DFT results

With r2SCAN meta-GGA, we obtain for the (101) surface of SrCo2As2 (I4/mmm) (3.7 Å film) a density of states within about 0.2 eV of the Fermi level of 0.680 states/eV per atom, a spin polarisation near the Fermi level of -25.53 % and a largest spin moment on one atom of 1.287 μB.